First-principles data

TaOIBr [C2/m], temperature: 300 by Boltzmann equation in r2SCAN+rVV10 => mean lattice thermal conductivity at 300 K by the Boltzmann equation in r2SCAN 11.47 W/(m K)